First-principles data

| Formula | Space group | System | Theory | Remark | Disordering temperature by a learned potential's cluster expansion [K] | Temperature of full disorder by a learned potential's cluster expansion [K] |
|---|---|---|---|---|---|---|
| Zr2TiB6 | P6/mmm | pair: Ti Zr | PET-MAD, in a cluster expansion on structures that the potential relaxed and DFT didn't | for two elements that lie mostly apart | 1160 | 1200 |